Compound	Theory	Remark	Result
isolated W atom on Cu(100) precovered with 1/4 monolayer of N	PBEsol	not checked against measurements; the adatom is metastable, as it's lower once it enters or rearranges the surface; the added element's arrangement is assumed	surface migration energy by the hopping mechanism, easiest direction 1.644 eV
a single F adatom on W(211)	RPBE	the same calculation in r2SCAN+rVV10 missed its lab check on barriers	surface migration energy by the hopping mechanism, easiest direction 0.212 eV; activation energy for adatom hopping in the second easiest direction 1.483 eV